| Crystal | Symmetry | Case | Method | Remark | Result |
|---|---|---|---|---|---|
| La2ZrTiO7 | Cmc21 | - | PBEsol | - | hole eff. mass (directional harmonic avg.) 4.610 mₑ |
| ScInGa2O6 | R3 | (0001)-plane biaxial strain: -1% | LDA | doubtful | hole eff. mass (directional harmonic avg.) 2.268 mₑ |
| beta-quartz silica | - | (0001)-plane biaxial strain: +1% | GLLB-SC | doubtful | hole eff. mass (directional harmonic avg.) 3.101 mₑ |
| BaCuTeF | P4/nmm | - | WC | - | hole eff. mass (directional harmonic avg.) 0.497 mₑ |
| perovskite potassium zinc fluoride | - | uniaxial [001] strain of -1.5% | PBEsol | doubtful | hole eff. mass (directional harmonic avg.) 1.093 mₑ; axial stress under uniaxial loading (tensile positive) -1.831 GPa |
| H4CaMgO4 | C2/m | - | LDA+U | - | hole eff. mass (directional harmonic avg.) 1.206 mₑ; VRH shear modulus G 34.59 GPa; E_Hill 87.07 GPa; νH 0.259 |
| CsKPdF6 | F-43m | - | LDA | doubtful | hole eff. mass (directional harmonic avg.) 4.211 mₑ |
| HfZrGe2O8 | P2 | - | PBEsol | doubtful | hole eff. mass (directional harmonic avg.) 1.617 mₑ |
| GeTiO4 | P-421m | +1.6% biaxial strain in the (001) plane | PBE | - | hole eff. mass (directional harmonic avg.) 1.898 mₑ; strain energy 4.612 meV/atom; average in-plane stress (σxx + σyy)/2 (tensile > 0) 4.733 GPa |
| YAl4N5 | I4/m | - | PBE | - | hole eff. mass (directional harmonic avg.) 0.451 mₑ; VRH shear modulus G 119.5 GPa; E_Hill 300.8 GPa; elastic constant C11 423.1 GPa; elastic constant C12 127.4 GPa |
| In3AlPAs3 | R3m | +1.5% (0001) biaxial strain, out-of-plane dimension fixed | PBE+D3(BJ) | - | hole eff. mass (directional harmonic avg.) 0.066 mₑ |
| K4InTaCl12 | R-3m | (0001)-plane biaxial strain: -3% | PBEsol | doubtful | hole eff. mass (directional harmonic avg.) 1.257 mₑ |
| Sc2TaVO8 | I-4 | (001)-plane biaxial strain: -1.5% | r²SCAN | doubtful | hole eff. mass (directional harmonic avg.) 2.256 mₑ; strain energy 6.469 meV/atom |
| CsScMo2O8 | P-3m1 | - | PBE | doubtful | hole eff. mass (directional harmonic avg.) 3.441 mₑ |
| lead tellurite | P21/m | uniaxial [010] strain of -2% | PBEsol | - | hole eff. mass (directional harmonic avg.) 1.096 mₑ |
| In3GaS4 | Pm | - | LDA | - | hole eff. mass (directional harmonic avg.) 0.256 mₑ |